First-principles data

1. covellite CuS (space group P63/mmc): r2SCAN meta-GGA (remark: the same as without the splitting, since it is a metal in r²SCAN) highest Γ-point phonon frequency including LO-TO splitting 450 1/cm
2. stannite copper cobalt tin sulfide: r²SCAN+D3 (remark: with PBEsol+U's ε∞) highest Γ-point phonon frequency including LO-TO splitting 354 1/cm
3. hausmannite (manganese(II,III) oxide): r²SCAN+U (remark: with HSE06's ε∞) highest Γ-point phonon frequency including LO-TO splitting 705 1/cm
4. wurtzite beryllium oxide: DFT (PBEsol) highest Γ-point phonon frequency including LO-TO splitting 1083 1/cm [lab value: zone-centre LO phonon = 1085 cm⁻¹ (wurtzite, single crystal, A1)]
5. yttrium aluminum garnet (YAG): revPBE highest Γ-point phonon frequency including LO-TO splitting 818 1/cm
6. cubic diamond (carbon): optB86b-vdW (remark: the same as without the splitting, since it has no polar mode) highest Γ-point phonon frequency including LO-TO splitting 1295 1/cm [lab value: zone-centre LO phonon = 1332 cm⁻¹ (diamond)]
7. platinum diselenide (space group #164): DFT-LDA (remark: the same as without the splitting, since it is a metal in LDA) highest Γ-point phonon frequency including LO-TO splitting 220 1/cm
8. rock-salt silver fluoride (space group #225): r²SCAN+rVV10 (remark: the same as without the splitting, since it is a metal in r²SCAN+rVV10) highest Γ-point phonon frequency including LO-TO splitting 206 1/cm [lab value: zone-centre LO phonon = 9.6 THz (NaCl structure)]